Calculated properties

Calculations on a 2D slab of Hf1 S1 Se1 (uniaxially strained by +1.6% along a shortest lattice vector) with GGA-PBEsol yield a hole effective mass m$_h$* harmonically averaged over directions of 0.192 mₑ, an E(ε) − E(0) of 2.160 meV/atom and a uniaxial stress as force per unit width (positive for tension) of 1.158 N/m. With TPSS, we obtain for cubic RbCdF$_3$ (remark: doubtful) a hole effective mass m$_h$* harmonically averaged over directions of 1.037 mₑ. Calculations on a 2D slab of Bi2 S3 with GGA-PBEsol yield a hole effective mass m$_h$* harmonically averaged over directions of 0.570 mₑ. Calculations on wolframite-type MgWO$_4$ (No. 13) (+1.6% (100) biaxial strain, out-of-plane dimension fixed) with AM05 (remark: doubtful) yield a hole effective mass m$_h$* harmonically averaged over directions of 2.546 mₑ. With AM05, we obtain for Ge1 La2 O7 Si1 (No. 8) (remark: doubtful) a hole effective mass m$_h$* harmonically averaged over directions of 1.594 mₑ. Calculations on In1 N4 Sc2 Y1 (No. 119) (uniaxial strain ∥ [110]: +0.8%) with GGA-PBEsol yield a hole effective mass m$_h$* harmonically averaged over directions of 0.378 mₑ, an E(ε) − E(0) of 0.709 meV/atom and a σ (uniaxial, tension positive) of 2.438 GPa. With TASK, we obtain for SnGe5N8 (I-4) (remark: doubtful) a hole effective mass m$_h$* harmonically averaged over directions of 1.667 mₑ. Calculations on a 2D slab of Cd2 I1 P1 (in the Cd$_2$AsI lattice) with GGA-PBE yield a hole effective mass m$_h$* harmonically averaged over directions of 0.114 mₑ. With GFN1-xTB (tight binding), we obtain for Mo4 S5 Se3 (No. 6) ((001) biaxial strain, ε = +0.8%) a hole effective mass m$_h$* harmonically averaged over directions of 1.599 mₑ. Calculations on β-Si$_3$N$_4$ (+2% (0001) biaxial strain, out-of-plane dimension fixed) with GGA-PBE yield a hole effective mass m$_h$* harmonically averaged over directions of 1.136 mₑ and a mean in-plane normal stress in the tension-positive convention of 10.85 GPa. Calculations on S1 Se6 Te1 W4 (No. 8) with GFN1-xTB (tight binding) yield a hole effective mass m$_h$* harmonically averaged over directions of 0.869 mₑ. Calculations on Fe1 H2 In1 O4 (No. 6) with GGA-PBEsol (remark: doubtful) yield a hole effective mass m$_h$* harmonically averaged over directions of 3.242 mₑ. Calculations on Pb2ZrHfO6 (I4mm) with TPSS yield a hole effective mass m$_h$* harmonically averaged over directions of 0.559 mₑ. Calculations on Pb2 S1 Se2 Zn1 (No. 8) with GGA-PBEsol (remark: doubtful) yield a hole effective mass m$_h$* harmonically averaged over directions of 0.542 mₑ. Calculations on Mo1 S4 W1 (No. 187) ((0001) biaxial strain, ε = -1.5%) with GFN1-xTB (tight binding) (remark: doubtful: it relaxed to a cell whose proportions differ from the given one's by over 8%) yield a hole effective mass m$_h$* harmonically averaged over directions of 0.807 mₑ, an E(ε) − E(0) of 5.325 meV/atom and a mean in-plane normal stress in the tension-positive convention of -3.381 GPa. With GGA-PBEsol, we obtain for O3 Ru1 Ti1 (No. 161) (at 5 GPa) a hole effective mass m$_h$* harmonically averaged over directions of 0.523 mₑ. Calculations on InAlSb2 (P-4m2) (+2% biaxial strain in the (110) plane) with GGA-PBEsol (remark: doubtful: the gap is so narrow that the bands may be inverted) yield a hole effective mass m$_h$* harmonically averaged over directions of 0.047 mₑ. With GGA-PBE, we obtain for Hf1 O6 Sn1 Sr2 (No. 123) a hole effective mass m$_h$* harmonically averaged over directions of 1.279 mₑ. With GGA-PBEsol, we obtain for Ba1 O6 Sr1 Ti2 (No. 107) ((001) biaxial strain, ε = +1.2%) (remark: doubtful) a hole effective mass m$_h$* harmonically averaged over directions of 1.147 mₑ. Calculations on O5 Ta2 (No. 65) ((001) biaxial strain, ε = -0.8%) with SCAN yield a hole effective mass m$_h$* harmonically averaged over directions of 2.102 mₑ. With LAK, we obtain for Mo1 S3 Se1 W1 (No. 156) ((0001) biaxial strain, ε = +1.2%) a hole effective mass m$_h$* harmonically averaged over directions of 0.670 mₑ. Calculations on In1 N2 Y1 (No. 166) (in the ScInN$_2$ lattice) with WC yield a hole effective mass m$_h$* harmonically averaged over directions of 0.405 mₑ. With SCAN, we obtain for LaNbO4 (I41/a) (remark: doubtful) a hole effective mass m$_h$* harmonically averaged over directions of 2.255 mₑ. With GGA-PBE, we obtain for Li2 Nb1 O6 Sb1 (No. 148) (uniaxial strain ∥ [11-20]: -2%) a hole effective mass m$_h$* harmonically averaged over directions of 2.365 mₑ. With GGA-PBE, we obtain for Cu2 Ga1 In1 O4 (No. 164) (at 3 GPa) (remark: doubtful) a hole effective mass m$_h$* harmonically averaged over directions of 3.140 mₑ. Calculations on O7 Pb3 Ti2 (No. 139) (in the Pb$_3$Zr$_2$O$_7$ lattice) with GGA-PBEsol (remark: doubtful) yield a hole effective mass m$_h$* harmonically averaged over directions of 0.656 mₑ. Calculations on SnZnSe2 (P-6m2) with DFT-LDA yield a hole effective mass m$_h$* harmonically averaged over directions of 0.679 mₑ. Calculations on O4 Si1 Ti1 (No. 186) (in the SnSiO$_4$ lattice) with DFT-LDA (remark: doubtful) yield a hole effective mass m$_h$* harmonically averaged over directions of 1.804 mₑ. With rev-vdW-DF2, we obtain for ScGe2SbTe5 (P3m1) (-1% uniaxial strain along [11-20]) a hole effective mass m$_h$* harmonically averaged over directions of 0.133 mₑ, an E(ε) − E(0) of 0.599 meV/atom and a σ (uniaxial, tension positive) of -0.629 GPa. With RPBE, we obtain for SnSiC2 (P3m1) a hole effective mass m$_h$* harmonically averaged over directions of 0.454 mₑ. Calculations on Ga2 Ge4 O11 (No. 2) (in the In$_2$Ge$_4$O$_{11}$ lattice) with r²SCAN+rVV10 yield a hole effective mass m$_h$* harmonically averaged over directions of 3.900 mₑ. With GGA-PBEsol, we obtain for a 2D slab of In2 S3 Sb2 Se1 Te2 a hole effective mass m$_h$* harmonically averaged over directions of 0.505 mₑ.